underdense amorphous InGaZnO₄ of density 5.24 g/cm³, Ga atom (bonded to 4 O; 3.08 Å from the defect) at an O vacancy holding one H (charge +1; as H on metal; the missing O was bonded to 1 In and 2 Zn; nearest metals Zn at 1.8 Å, In at 2.2 Å, Zn at 2.9 Å, Ga at 3.1 Å and Ga at 3.2 Å) by r²SCAN (remark: not checked against measurements; a learned potential made the glass; without the cell's charged background, about 0.2 eV higher per unit of positive charge; with the core hole its sign may differ) → initial-state ΔBE(Ga 1s) vs. the Ga mean in the defect-free film 0.34 eV, defect-induced initial-state shift in the Ga 1s binding energy of the same atom 0.24 eV